Relaxed structures from a DFT study of randomly placed interstitial N atoms in IrAl (Pm-3m); 11.8 per 100 lattice sites, begun on the site that a learned potential chose

They can include metastable forms, forms that only their symmetry keeps from distorting, and reference structures, such as a clean host or a free molecule. Many lattices were held, and may come from another functional. Learned potentials proposed many of the starting structures, and made any amorphous part.

A periodic cell (106 Al, 106 Ir and 25 N atoms), relaxed in PBEsol with the lattice free:
237
Lattice="0.0177 -6.1075 12.3436 -9.1827 9.1742 6.1648 -12.3057 -9.2072 -3.1267" pbc="T T T"
Ir -12.288 -9.029 -3.001
Al -13.821 -7.49 -1.581
Al -10.724 -7.466 -1.606
N -9.208 -5.454 -1.556
Ir -12.263 -8.741 -0.057
Ir -15.312 -6.001 0.006
Ir -12.271 -5.953 -0.041
Ir -5.982 -3.099 0.208
Ir -9.23 -6.104 0.34
Ir -8.862 -3.013 0.372
Al -10.83 -1.252 1.283
N -13.484 -3.016 1.457
Al -13.807 -7.557 1.566
Al -10.821 -7.564 1.613
Al -13.857 -4.793 1.583
Al -10.869 -4.715 1.603
Al -16.86 -4.582 1.597
Al -16.944 -1.508 1.611
Al -14.005 -1.274 1.648
Al -4.513 1.61 1.58
Al -7.537 -4.717 1.657
Al -4.386 -1.594 1.707
Al -1.46 -1.416 1.742
N -10.429 -2.959 1.804
Al -7.442 -1.544 1.79
Ir -3.114 -3.558 2.933
Ir -12.334 -9.113 3.047
Ir -6.053 -6.241 3.025
Ir -18.474 -3.019 3.047
Ir -9.664 2.841 3.035
N -7.811 3.564 3.047
Ir -9.373 -9.118 3.058
Ir -15.382 -6.084 3.101
Ir -9.124 -0.096 3.137
Ir -18.474 0.027 3.102
Ir -12.343 -0.041 3.06
Ir -3.026 0.417 3.119
Ir -5.842 3.019 3.129
Ir -12.384 -6.052 3.152
Ir -9.346 -6.097 3.188
Ir -5.979 -3.165 3.16
Ir -8.932 -3.092 3.172
Ir -15.503 -3.005 3.219
N -2.727 -1.593 3.192
Ir -15.452 0.028 3.171
Ir -5.974 -0.016 3.232
N -0.069 -1.583 3.292
Ir -12.559 -3.005 3.383
N -11.319 3.077 4.354
Al -13.802 -10.721 4.522
Al -4.543 -4.765 4.501
Al -16.965 -4.582 4.531
Al -10.665 -1.644 4.506
Al -4.412 -1.525 4.539
Al -13.806 1.564 4.543
Al -7.619 4.715 4.536
Al -13.891 -7.676 4.585
Al -10.89 -7.652 4.605
Al -7.749 -7.66 4.583
Al -7.546 -4.655 4.567
Al -10.85 -4.509 4.599
Al -7.51 -1.596 4.639
Al -17.071 -1.497 4.618
Al -1.45 -1.401 4.607
Al -10.661 1.232 4.606
Al -7.547 1.385 4.621
Al -17.025 1.624 4.576
Al -13.821 4.559 4.643
Al -10.742 4.852 4.575
Al -10.755 -10.621 4.663
Al -13.963 -4.566 4.682
Al -20.014 -1.419 4.704
Al -4.515 1.568 4.698
Al -13.911 -1.399 4.833
N -1.409 -3.104 5.314
N -9.163 4.613 5.569
N -7.692 -6.12 5.755
Ir -15.403 -9.263 6.048
Ir -5.698 -6.323 6.032
Ir -3.288 -3.134 6.013
Ir -6.091 3.022 6.022
Ir -12.389 -9.182 6.093
Ir -9.364 -9.116 6.081
Ir -15.49 -6.191 6.082
Ir -12.51 -6.152 6.137
Ir -18.492 -3.112 6.057
Ir -9.171 -3.149 6.096
Ir -6.08 -3.132 6.129
Ir -9.02 -0.188 6.099
Ir -11.885 -0.144 6.101
Ir -15.781 0.043 6.104
Ir -3.013 0.041 6.147
Ir -18.593 0.107 6.146
Ir -9.091 2.646 6.092
Ir -15.343 2.956 6.126
Ir -12.212 -12.156 6.233
Ir -9.656 -6.127 6.152
Ir -15.533 -3.001 6.157
Ir -12.287 -3.024 6.204
Ir -5.993 -0.087 6.16
Ir -12.201 6.076 6.234
Ir -12.122 2.821 6.258
Ir -9.224 6.507 6.341
N -13.841 -0.205 6.599
Al -17.132 -4.775 7.404
Al -7.549 -4.687 7.355
Al -13.953 -4.519 7.386
Al -7.641 4.47 7.394
Al -14.005 -7.772 7.532
Al -7.763 -7.643 7.53
Al -4.477 -4.689 7.543
Al -10.827 -4.514 7.54
Al -10.823 -10.651 7.638
Al -16.971 -7.788 7.594
Al -10.545 -1.636 7.635
Al -7.609 -1.617 7.605
Al -20.039 -1.511 7.619
Al -17.09 -1.469 7.609
Al -7.581 1.317 7.59
Al -4.568 1.45 7.636
Al -13.73 4.349 7.584
Al -10.656 4.416 7.562
Al -13.838 -10.718 7.683
Al -10.985 -7.667 7.657
N -2.813 -5.593 7.725
Al -1.389 -4.354 7.731
Al -4.526 -1.636 7.664
Al -13.767 1.392 7.658
Al -10.536 1.362 7.659
Al -13.813 -1.623 7.821
Al -16.97 1.545 7.787
Ir -6.089 -6.306 8.818
Ir -6.127 2.955 8.836
Ir -9.187 -12.275 8.901
Ir -9.093 -9.408 8.878
Ir -8.921 -5.727 9.026
Ir -11.991 -0.112 8.982
Ir -9.034 2.907 8.957
Ir -9.004 5.635 8.983
Ir -15.481 -9.312 9.115
Ir -12.485 -9.248 9.11
N -9.763 -7.508 9.095
Ir -6.315 -3.066 9.138
Ir -12.162 2.814 9.094
Ir -12.273 -12.178 9.216
Ir -6.129 -9.207 9.237
Ir -15.542 -6.465 9.157
Ir -12.783 -6.386 9.169
N -11.139 -5.165 9.25
N -14.309 -4.766 9.15
N -16.879 -4.362 9.18
Ir -12.091 -2.95 9.219
Ir -9.106 -2.995 9.193
Ir -15.524 -2.781 9.186
Ir -9.033 -0.117 9.193
Ir -6.07 -0.061 9.209
Ir -15.536 0.043 9.209
N -4.511 -3.992 9.298
Ir -2.759 -2.983 9.314
Ir -18.406 -2.88 9.252
Ir -21.176 -2.999 9.43
Ir -18.511 -6.409 9.681
Ir -3.057 -6.15 9.657
Al -10.953 -7.563 10.523
Al -10.817 -10.637 10.645
Al -13.686 1.388 10.601
Al -10.6 1.444 10.612
Al -10.53 4.398 10.591
Al -13.896 -10.724 10.704
N -8.111 -8.982 10.699
Al -14.073 -7.763 10.748
Al -13.85 -1.585 10.701
Al -4.652 -1.624 10.75
Al -7.529 1.511 10.673
Al -16.856 -7.778 10.842
Al -7.584 -7.22 10.763
N -6.215 -5.822 10.783
Al -7.625 -4.523 10.827
Al -10.667 -1.611 10.76
Al -7.573 -1.627 10.769
Al -16.971 -1.422 10.796
Al -7.648 4.692 10.839
Al -7.509 -10.751 10.883
Al -19.876 -4.577 10.941
Al -10.621 -4.576 10.928
Al -13.935 -4.544 10.917
Al -1.474 -4.541 10.944
N -12.696 -0.144 10.913
N -6.474 3.201 10.857
Al -4.577 -7.679 10.964
Al -16.988 -4.683 10.992
Al -4.662 -4.688 11.04
N -10.522 -9.048 11.538
N -9.084 1.591 11.723
N -10.669 -6.246 11.826
Ir -12.069 2.986 11.946
Ir -12.528 -9.146 12.038
Ir -12.321 -3.138 12.198
Ir -18.392 -3.032 12.247
Ir -9.075 -0.341 12.236
Ir -12.69 -6.172 12.288
Ir -15.497 -6.15 12.342
Ir -15.386 -3.039 12.255
Ir -3.077 -3.025 12.339
Ir -15.449 -0.032 12.28
Ir -9.102 -3.229 12.385
Ir -6.071 -3.068 12.444
Ir -6.131 -0.074 12.362
Ir -15.37 -9.165 12.466
Ir -18.448 -6.197 12.47
Ir -2.993 -6.057 12.527
Ir -9.082 3.383 12.551
Ir -8.761 -6.114 12.657
Ir -11.825 0.07 12.721
Ir -5.951 -6.205 12.8
Al -10.848 -4.704 13.747
Al -10.727 -1.815 13.698
Al -16.791 -1.577 13.722
Al -16.895 -4.635 13.849
Al -13.961 -4.607 13.827
Al -13.837 -1.452 13.785
Al -13.743 1.336 13.795
Al -19.954 -4.583 13.859
Al -7.643 -1.503 13.853
Al -4.519 -1.507 13.896
Al -10.785 2.027 13.9
Al -7.553 -4.494 14.087
Al -7.759 1.433 14.134
Ir -9.793 0.082 14.893
Ir -12.452 -3.1 15.076
Ir -15.397 -3.071 15.36
Ir -12.418 0.001 15.518
Ir -5.839 -0.025 15.451
Ir -9.196 3.178 15.579
N -7.906 0.158 15.767
Al -7.747 1.599 17.037
Al -10.694 1.574 17.061
